DFT results

Within HSE06, RbICl (Cmcm) is found to have a density of 2.841 g/cc, an average nearest-neighbor distance ⟨d$_{NN}$⟩ of 3.020 angstrom, a cell parameter a of 7.055 angstrom, a cell parameter along the b axis of 23.68 angstrom, a cell length c of 6.935 angstrom and a ⟨d$_{NN}$⟩ for Cl of 2.586 angstrom.
Zr4Ti3Mn5V4 (I4mm) was studied in PBEsol, where its density equals 6.997 g/cc, its average nearest-neighbor distance ⟨d$_{NN}$⟩ equals 2.552 angstrom, its cell parameter a equals 6.114 angstrom, its cell length c equals 12.53 angstrom, its mean interatomic distance between titanium and its 13 nearest neighbouring atoms equals 2.819 angstrom and its mean interatomic distance between manganese and its 13 nearest neighbouring atoms equals 2.786 angstrom.
BaGe$_{3}$Te$_{4}$ (Pm) was studied in PBEsol, where its density equals 6.031 g/cc, its average nearest-neighbor distance ⟨d$_{NN}$⟩ equals 2.818 angstrom and its ⟨d$_{NN}$⟩ for Te equals 2.754 angstrom.
lanthanum bismuth indium oxide (LaBiIn$_{2}$O$_{6}$) (Pmn2$_{1}$) was studied in HSE06, where its density equals 8.073 g/cc, its average nearest-neighbor distance ⟨d$_{NN}$⟩ equals 2.183 angstrom, its cell parameter a equals 8.191 angstrom, its cell parameter along the b axis equals 6.003 angstrom, its cell length c equals 5.635 angstrom and its mean interatomic distance between bismuth and its 8 nearest neighbouring atoms equals 2.610 angstrom.